Q: What does B3LYP give for CuAu-type In0.5Ga0.5As (remark: doubtful: the run may have ended in a false, metastable or unconverged electronic or spin state)?
A: The calculated bandgap energy is 0.35 eV.
In the lab, In0.5Ga0.5As (alloy, F-43m) shows a band gap of 0.75 eV.

Q: What does TPSS give for BaSrH4 (P4/mmm)?
A: The harmonic average of the effective mass of holes over crystal directions is 0.378 m_e.

Task: estimate the PW91 result for ordered Mg0.375Zn0.625O (Pm, No. 6) (remark: doubtful: it includes the strain energy of another functional's geometry).
Answer: E_f -1.93 eV atom⁻¹

Q: What does r²SCAN give for ordered PbHf0.5Zr0.5O3 (P4/mmm, No. 123)?
A: The unit cell dimension a is 5.855 Å, the lattice parameter c is 4.140 Å, the calculated density is 9.128 g/cm3 and the mean distance to the closest neighbouring atom is 2.235 Å.

Task: estimate the GGA-PBE result for ZrPbO2Se (P4/mmm, No. 123) (at 6 gigapascals).
Answer: harmonic average of the effective mass of holes over crystal directions 0.177 m_e

Task: estimate the PET-MAD-S 1.6+D3(BJ) (machine-learned potential) result for MoSeTe (P-6m2) (remark: without LO-TO splitting).
Answer: highest Γ-point phonon frequency 344 cm-1

Q: What does GGA-PBEsol give for CdRbSb (P4/nmm, No. 129)?
A: The c44 is 8.73 GPa, the Poisson's ratio (Hill) is 0.273, the longitudinal acoustic velocity (polycrystalline average) is 2.703 km s⁻¹, the transverse sound velocity vt of the polycrystalline aggregate is 1.510 km s⁻¹ and the elastic Debye temperature θD is 155.8 K.

Q: What does r2SCAN+rVV10 give for FeCo3 (Pm-3m, No. 221)?
A: The net spin moment is 2.03 μB/atom.

Task: estimate the r2SCAN+rVV10 result for PdS2 (Pa-3) (on the lattice of PdSe2).
Answer: electronic DOS in a window of about ±0.4 eV centered on the Fermi energy 0.592 states/eV per atom

Task: estimate the HSE06@PBE result for Ge2SiN4 (Pm, No. 6) (+2% uniaxial deformation along [010]).
Answer: calculated bandgap energy 4.46 eV

Q: What does GGA-PBEsol give for Sn4GeSi7 (Pm, No. 6)?
A: The E_f is 0.10 eV atom⁻¹.

Task: estimate the GGA-PBE result for ZrTi3Si3Ge (Pm) (+1.2% biaxial strain in the (001) plane).
Answer: calculated bandgap energy 0.00 eV

Q: What does HSE06@PBE give for ordered MgS0.25Se0.75 (Pm, No. 6)?
A: The calculated bandgap energy is 3.73 eV.

Task: estimate the GGA-PBEsol result for Ni2FeMn (Pmmm, No. 47).
Answer: electronic DOS in a window of about ±0.4 eV centered on the Fermi energy 0.959 states/eV per atom and largest single-site spin moment (m_max) 2.737 μB

Task: estimate the DFT-LDA result for VTiGe2Si2 (C2, No. 5) (sheared by +2.4% between the [010] and [100] axes).
Answer: electronic DOS in a window of about ±0.2 eV centered on the Fermi energy 0.362 states/eV per atom

Q: What does DFT-LDA give for Sn3HfO8 (P-4m2, No. 115)?
A: The calculated smallest valence-to-conduction band gap at the same k-point is 1.397 eV.

Q: What does CHGNet 0.3.0 (machine-learned potential) give for S (sulfur) (Pm-3m, No. 221)?
A: The c11 is 88.58 GPa, the c12 is 98.02 GPa and the c44 is 12.41 GPa.

Task: estimate the r²SCAN result for ordered Ta0.5Nb0.5WO4 (Cmm2, No. 35) (+2% (010) biaxial strain) (remark: doubtful: the cells may differ in a second way, such as a distortion that only some of them made, so their differences needn't come from the stated change).
Answer: electronic DOS in a window of about ±0.4 eV centered on the Fermi energy 0.342 states/eV per atom, elastic strain energy 29.84 meV per atom and average in-plane normal stress (+ tensile, − compressive) 10.51 GPa

Q: What does GGA-PBE give for Pt3CoSi4 (I4mm, No. 107)?
A: The calculated density is 11.25 g/cm3, the mean distance to the closest neighbouring atom is 2.405 Å, the unit cell dimension a is 4.744 Å, the lattice parameter c is 9.921 Å and the mean bond length between the Co site and its 6 nearest neighbours is 2.451 Å.

Q: What does GGA-PBEsol give for InGaAlSb3 (P3m1) (-3.6% biaxial strain in the (0001) plane)?
A: The out-of-plane strain normal to (0001) is 2.070 %.

Q: What does LAK give for Ir (iridium) ((111) plane strained biaxially by +1.5%, remaining dimensions unchanged)?
A: The electronic DOS in a window of about ±0.2 eV centered on the Fermi energy is 0.947 states/eV per atom, the average electron speed at the Fermi level is 7.684 10⁵ m/s, the elastic strain energy is 15.35 meV per atom and the average in-plane normal stress (+ tensile, − compressive) is 10.90 GPa.

Q: What does GGA-PBEsol give for CrCsS2 (R-3m, No. 166)?
A: The modulus of rigidity (Hill average) is 36.07 GPa, the VRH Young's modulus is 90.03 GPa, the c11 is 112.8 GPa, the c12 is 31.24 GPa, the c13 is 33.48 GPa and the c33 is 114.2 GPa.

Q: What does SevenNet-0+D3(BJ) (machine-learned potential) give for ordered Sn0.5Ge0.5HfO4 (Cmm2, No. 35)?
A: The volume per atom is 11.8 Å3/atom.

Task: estimate the TPSS result for WTa3C2N2 (Cm, No. 8) ((100) plane strained biaxially by +2.4%, remaining dimensions unchanged).
Answer: electronic DOS in a window of about ±0.2 eV centered on the Fermi energy 0.417 states/eV per atom